| Compound | Space group | Case | Method | Volume [Å³/atom] |
|---|---|---|---|---|
| In<sub>2</sub>NSb | R3m | +1.5% [11-20] uniaxial strain | PET-OMat-S (machine-learned potential) | 24.7 |